First-principles data

HgMg3S2Te2 (space group #160)
functional: DFT-HSE06
theoretical smallest direct gap: 1.026 eV

C6Al2Cl10N2S4 (space group #2), uniaxially strained by +1% along [001]
functional: rVV10
theoretical smallest direct gap: 0.773 eV

MgCd2Te3 (space group #5)
functional: DFT-r2SCAN
theoretical smallest direct gap: 1.298 eV

C12H12N2Te2 (space group #2)
functional: r2SCAN+D3(BJ)
remark: doubtful: the cell may not be fully relaxed
theoretical smallest direct gap: 1.560 eV

AgHg2AlSe2S2 (space group P1)
functional: DFT-HSE06
theoretical smallest direct gap: 1.287 eV

AgHS (space group Pmc21)
functional: DFT-PBEsol
theoretical smallest direct gap: 1.202 eV

Sb2S7 (space group #2), (001) in-plane biaxial strain of -2%
functional: rev-vdW-DF2
theoretical smallest direct gap: 0.811 eV

C12F8N4O2 (space group C2/m)
functional: HSE06+D3(BJ)
theoretical smallest direct gap: 2.302 eV